First-principles data

| Formula | Space group | Case | Functional | Remark | Result |
|---|---|---|---|---|---|
| PtCo₂Fe | P4mm, tetragonal | - | PBEsol | - | longitudinal wave velocity of the polycrystalline aggregate 5.411 km s⁻¹; polycrystalline transverse sound velocity 2.858 km s⁻¹; Debye temperature from elastic constants 415.9 K |
| PbLi₂K₂O₄ | C2/m, monoclinic | - | HSE12 | - | calculated energy band gap 3.49 eV |
| Mo₈CP₃ | P422, tetragonal | - | mBEEF | doubtful: it includes the strain energy of another functional's geometry | E_f -0.09 eV/atom |
| SnCuNiSc | F4̄3m, cubic | - | r2SCAN | - | optical reflectance for 589 nm light 50.86 %; Im(ñ) at 589 nm 2.899; refractive index at 193 nm 1.570; Im(ñ) at 193 nm 2.409 |
| TiNbCo8Al2 | P3m1 | neutral Ti-on-Al antisite (next to 3 Al, 12 Co and 1 Ti), 36-atom cell | PBEsol | - | electronic density of states near the Fermi level (within about 0.4 eV) 1.259 states/eV per atom; spin polarization near the Fermi level -14.16 %; net μ_spin per cell 10.58 μB; largest single-site spin moment (m_max) 0.794 μB |
| Sn₂AlHf₅ | C2/c, monoclinic | neutral Sn on the Al site (Sn_{Al}), 32-atom cell | HSE12s | - | electronic density of states near the Fermi level (within about 0.4 eV) 0.619 states/eV per atom |
| ordered AlP₀.₈Sb₀.₂ | Imm2, orthorhombic | - | r2SCAN | - | ρ 2.868 g/cm^3; average nearest-neighbor distance ⟨dNN⟩ 2.397 angstrom; length of lattice vector a 3.963 angstrom; b-axis lattice constant 19.86 angstrom; unit-cell edge length c 5.598 angstrom; mean P–neighbor distance (4 nearest neighbors) 2.388 angstrom |
| MoYRa₂O₆(110) | Fm3̄m, cubic | 6.0 Å film | r2SCAN+rVV10 | doubtful: it includes the strain energy of another functional's geometry | surface formation energy 1.43 J/m² |